DFT results

Ti2WGa2 (space group P4/mbm); MACE-MPA-0 (machine-learned potential); cell volume per atom: 15.5 A^3/atom
HfZn3Ga3 (space group R-3m); SevenNet-0 (machine-learned potential); cell volume per atom: 18.3 A^3/atom